TaRhNi$_2$ (P4/mmm) / PET-OMat-S (machine-learned potential) / Hill shear modulus 99.55 GPa / Hill-averaged Young's modulus 260.1 GPa / C$_{11}$ 333.5 GPa / C$_{12}$ 196.0 GPa / C$_{13}$ 167.8 GPa / C$_{33}$ 295.8 GPa